At the r2SCAN-L level, Au7Sn (Fm-3m) shows a formation energy of 0.01 eV per atom. According to LDA, rhombohedral ordered GeSe0.5Te0.5 (R3m, No. 160) has a formation energy of -0.13 eV per atom. According to LAK, cubic Ba3SnN (Pm-3m, No. 221) has a formation energy of -0.58 eV per atom. At the AM05 level, rhombohedral KScSe2 (R-3m, No. 166) shows a formation energy of -1.71 eV per atom. According to GGA-PBEsol, tetragonal Nb3CN2 (I4/mmm, No. 139) has a formation energy of -1.03 eV per atom. At the r2SCAN-L level, monoclinic TaMo2CN2 (Cm, No. 8) (remark: doubtful: it includes the strain energy of another functional's geometry) shows a formation energy of -0.64 eV per atom. At the PET-OMAD-S (machine-learned potential) level, HfB (Cmcm) shows a formation energy of -0.80 eV per atom. Experimentally, HfB (phase not stated) has a formation enthalpy of -47 kcal/mol, or -1.02 eV/atom (298 K). According to vdW-DF2, trigonal Rh3P3I5Cl (P31m, No. 157) has a formation energy of -0.50 eV per atom.